DFT results

At the HSEsol level, AgPbCl3 (Pm) shows a maximum zone-centre phonon frequency ω_max of the modelled cell of 231.8 1/cm.
According to MACE-MPA-0 (machine-learned potential), CaCdSi (Cmcm) (remark: doubtful: it relaxed to a cell whose proportions differ from the given one's by over 8%) has a maximum zone-centre phonon frequency ω_max of the modelled cell of 264.4 1/cm.